Simulation summary

DFT (r2SCAN) run on hexagonal ScGdB4 in No. 191 finished: formation energy = -0.70 eV/atom
DFT (r2SCAN) run on Nb2Cr4C3 in P4/mmm finished: largest atomic moment = 2.73 μB, magnetisation = 0.15 T, size of the spin polarisation at Fermi level = 4 %